Simulation summary

According to r2SCAN+rVV10, the reaction Sr-O + H2O → Sr-OH + H-O of one molecule with one Sr-O bond in amorphous SrTiO3 (at one 2.59 Å bond picked as typical, with the attacked Sr bonded to 7 O, and the leaving O to 1 Ti and 3 Sr at angles of 89°, 97° and 110° to the bond, with the molecule beside it, before it reacts) (remark: a learned potential made the glass; other bonds change too) has a Bader effective charge of the Sr being attacked of 1.58 e, a Bader charge of the leaving oxygen of -1.28 e, an AIM charge on the oxygen atom from the reactant molecule of -1.37 e and a Bader charge of the transferred hydrogen of 0.65 e.